Calculated properties

Within DFT-r2SCAN, SrCa₂Zn₂ (P4/mbm, tetragonal) is found to have a formation enthalpy of -0.16 eV/atom.
Pb substituting for Pd in δ-Pd2Al3 (P-3m1) (5.56% Pb) was studied in MS-B86bl, where its DOS near E_F (about ±0.4 eV) equals 0.218 states/eV per atom.
IrIn8O8 (I4/mmm) was studied in DFT (LDA), where its DOS near E_F (about ±0.4 eV) equals 0.338 states/eV per atom and its max. atomic spin moment m_s equals 0.000 μ_B.
A neutral Ga vacancy (3-fold site) in Sr6Ga5N (R-3c) (24-atom cell, from the pure elements) was studied in SevenNet-0 (machine-learned potential), where its ΔE_f equals 1.08 eV.
Within DFT-PBEsol, the (10-10) surface of FeCo3 (P-3m1) (6.4 Å film) is found to have a work function Φ of 4.80 eV.
Ru₅Pt₄ (I4/mmm, tetragonal) was studied in OFR2, where its DOS near E_F (about ±0.2 eV) equals 0.897 states/eV per atom.
Within DFT-r2SCAN, Zr₄Au₄Al₃Ga (P4̄3m, cubic) is found to have a formation enthalpy of -0.66 eV/atom.
Within DFT (LDA), Te replacing Cu in Cu₂CdSiSe₄ (Pmn2₁, orthorhombic) (1 in 8) is found to have a net magnetic moment of the simulation cell (spin only) of 1 μ_B and a max. atomic spin moment m_s of 0.440 μ_B.
CrTi₂ZrN₄(112̄0) (R3m, rhombohedral) (6.1 Å film) was studied in DFT-HSE06, where its theoretical electronic band gap equals 0.00 eV.
A neutral H interstitial in TaAu4 (C2/m) (30-atom cell, Au-rich) was studied in DFT-r2SCAN, where its ΔE_f equals 0.88 eV.
Ge replacing P in Al₄PAs₃ (P4̄m2, tetragonal) (1 in 4) was studied in r2SCAN0 (remark: doubtful), where its net magnetic moment of the simulation cell (spin only) equals 1 μ_B.
TaPt₂ (Immm, orthorhombic) was studied in PET-MAD-S 1.6 (machine-learned potential), where its incompressibility equals 219 GPa.
Zn substituting for Pt (site 3 of 4) in Nb2Pt9Al (P4/mmm) (1 in 18) was studied in DFT-HSE06, where its substitution energy E_sub equals 1.28 eV.
Mg₃Tb(110) (Fm3̄m, cubic) (5.1 Å film) was studied in DFT-PBEsol, where its mean nearest-neighbour (NN) spacing equals 3.135 Å, its film thickness measured between the outermost atomic centers equals 3.405 Å and its minimum nearest-neighbour distance equals 3.110 Å.
Within DFT-HSE06, La₂FeSnO₆ (R3̄, rhombohedral) (remark: not the ground state; doubtful) is found to have a theoretical widest gap in the density of states around E_F of 2.993 eV.
Cs₃RbK₂Sb₂(112̄0) (P3m1, trigonal) (12.3 Å film) was studied in DFT-HSE06, where its conduction band minimum below the vacuum level equals 1.94 eV.
Within RS-DDH, HgZn4Te5 (I-4m2) is found to have a theoretical widest gap in the density of states around E_F of 1.431 eV and a theoretical energy separation between the highest filled and lowest empty states of 1.431 eV.
Within DFT-PBEsol, a film with its surfaces parallel to the (110) planes of HfPdCu (about 7 Å thick, with Mn for the outermost Cu) is found to have a net spin moment of 0.80 μ_B/atom.
Within DFT-PBEsol, NbMo₂Pt(110) (Ama2, orthorhombic) (4.1 Å film) (remark: doubtful) is found to have a DOS near E_F (about ±0.2 eV) of 1.112 states/eV per atom.
Within DFT-HSE06, Pb₂CdSnSe₄(112̄0) (R3m, rhombohedral) (6.3 Å film) is found to have a theoretical electronic band gap of 0.65 eV.
MoRu₂Co (P6̄m2, hexagonal) was studied in WC, where its theoretical electronic band gap equals 0.00 eV.
As measured, Al4C3 (R-3m) has a band gap of 3.0 eV (approximate value). Within DFT-HSE06, rhombohedral Al₄C₃ is found to have a theoretical widest gap in the density of states around E_F of 2.155 eV and a theoretical energy separation between the highest filled and lowest empty states of 2.155 eV.
Se replacing P (4-fold site) in Sr₃Ag₂Zn₂P₄ (P3̄m1, trigonal) (1 in 16) was studied in DFT-PBEsol, where its substitution energy E_sub equals -0.39 eV.
A neutral Au antisite on the Sc site (site 2 of 2) in ScAuGa (P6̄m2, hexagonal) (36-atom cell, from the pure elements) was studied in r2SCAN+SOC (remark: doubtful: it includes the strain energy of another functional's geometry), where its ΔE_f equals 2.37 eV.